Simulation summary

## amorphous Si63Li25Na12 oxide
r2SCAN+rVV10 results
remark: a learned potential made the glass; this method failed its lab check; its conductivities tend to be low
Allen-Feldman thermal conductivity at room temperature: 0.925 W m⁻¹ K⁻¹
300 K thermal diffusivity: 0.470 mm²/s

## melt-quenched amorphous B-N-Si (36 at.% N and 22 at.% Si, balance B, 2.821 g/cm3)
r2SCAN+rVV10 results
remark: a learned potential made the glass; this method failed its lab check; its conductivities tend to be low
Allen-Feldman thermal conductivity at room temperature: 1.28 W m⁻¹ K⁻¹
300 K thermal diffusivity: 0.556 mm²/s

## melt-quenched amorphous TeO2-B2O3 (molar ratio 70:30)
r2SCAN+rVV10 results
remark: a learned potential made the glass; this method failed its lab check; its conductivities tend to be low
Allen-Feldman thermal conductivity at room temperature: 0.481 W m⁻¹ K⁻¹
300 K thermal diffusivity: 0.240 mm²/s

## melt-quenched amorphous Si0.84Al0.1B0.06O1.92
r2SCAN+rVV10 results
remark: a learned potential made the glass; this method failed its lab check; its conductivities tend to be low
Allen-Feldman thermal conductivity at room temperature: 0.956 W m⁻¹ K⁻¹
300 K thermal diffusivity: 0.573 mm²/s